[rev-vdW-DF2//r²SCAN+rVV10] (101)-oriented alpha-cristobalite SiO2 with a silanol number of 4.9 OH/nm2 (all single silanols), reaction In-O-H* + ZnEt2 → In-O-ZnEt* + C2H6 (next cycle's ligand exchange; following O-H* + InMe3 → O-InMe2* + CH4 and then O-InMe2* + H2O → O-InMe(OH)* + CH4 and then O-InMe(OH)* + H2O → O-In(OH)2* + CH4; the grafted In is bonded to one O and one OH of the surface), 1.63 nm² supercell (remark: r2SCAN+rVV10 missed its lab check on barriers; the starting surface has a lower form): activation barrier (from the adsorbed state) = 0.68 eV, transition-state energy (relative to the separated reactants) = 0.13 eV, overall barrier (largest rise from any state to a later one, desorption included) = 0.68 eV